Task: estimate the SevenNet-l3i5 (machine-learned potential) result for a (100)-oriented TlBiSSe surface (space group No. 12) (d$_{slab}$ = 7.5 Å).
Answer: E$_{surf}$ 0.15 J/m2

Q: What does DFT (r2SCAN) give for the (100) surface of Cd2ZnSSe2 (space group I-4m2) (4.2 Å film)?
A: The electron affinity (EA) is 3.57 eV.

Q: What does MACE-MPA-0 (machine-learned potential) give for the (100) surface of BiSbTe3 (space group Immm) (4.6 Å film)?
A: The E$_{surf}$ is 0.17 J/m2.

Task: estimate the DFT (r2SCAN) result for P substituting for N in TaWN2 (space group P-6m2) (1 in 18).
Answer: lattice parameter a 2.932 Å, c-axis length 5.808 Å, ⟨d$_{NN}$⟩ (dopant site, 6-fold coordination) 2.353 Å and ΔV$_{atom}$/V$_{atom}$ 2.767 %

Q: What does DFT-PBE give for a neutral vacancy on the gallium sublattice (next to 2 As and 2 P) in ordered Ga$_{0.4}$Al$_{0.6}$P$_{0.6}$As$_{0.4}$ (space group No. 8) (30 atoms per supercell, pure elements as reference)?
A: The formation energy is 3.96 eV.

Task: estimate the optB86b-vdW result for B2 NiAl (space group Pm-3m).
Answer: density of electronic states g(E) within roughly 0.4 eV on either side of the Fermi level 0.420 states/eV per atom

Q: What does DFT (LDA) give for a sheet of ReSSe (space group P-3m1) (3 layers) (remark: doubtful)?
A: The vacuum work function is 4.35 eV.

Q: What does MACE-MPA-0 (machine-learned potential) give for Ga$_{2}$Al$_{2}$PNSb$_{2}$ (space group No. 3)?
A: The isotropic shear modulus μ (Hill approximation) is 18.93 GPa, the E$_{Hill}$ is 51.66 GPa, the highest phonon frequency at q = 0 for the cell used in the calculation is 505.2 1/cm, the Voigt-Reuss-Hill Poisson ratio ν$_{VRH}$ is 0.364, the polycrystalline longitudinal sound velocity is 4.372 km/s and the transverse wave speed c$_{T}$ in a polycrystalline solid is 2.020 km/s.

Q: What does PET-OMAD-S (machine-learned potential) give for Sn$_{2}$CSi$_{5}$ (space group No. 8)?
A: The V/N is 20.4 Å³/atom.

Q: What does DFT-PBEsol give for molybdenum substituting for zirconium in ZrTaB$_{4}$ (space group No. 191) (1 of 4 replaced)?
A: The density of electronic states g(E) within roughly 0.4 eV on either side of the Fermi level is 0.279 states/eV per atom.

Q: What does MACE-MPA-0 (machine-learned potential) give for CdAl2HfO6 (space group P-3m1)?
A: The elastic stiffness coefficient c$_{44}$ is 78.17 GPa.

Task: estimate the PBE0@PBE result for a (010)-oriented SnSi$_{2}$Ge$_{3}$ surface (space group No. 44) (hydrogen-terminated film, 6.1 Å thick).
Answer: computed smallest valence-to-conduction band gap at the same k-point 2.427 eV